Computed values

silicon (100) surface in the 2×1 reconstruction with one chlorine atom bonded to each dimer atom, surface Si atom (bonded to Cl and Si, and to 2 O of the adsorbate; 1.3 Å below the adsorbate-free surface's top heavy atom; one of 2 alike) beside reacted RuO4 (split into Ru (on Si) and 4 × O (on Si)), surface coverage 0.85 nm⁻² by PBEsol ΔSCF on r2SCAN+rVV10 geometries (remark: its lab check passed, but had no case like this; other products may be lower) -> EB(Si 2p3/2) (adsorbate-free surface E_vac = 0, calibrated to one experimental line) 107.66 eV, Si 2p3/2 binding energy shift relative to the substrate peak 2.65 eV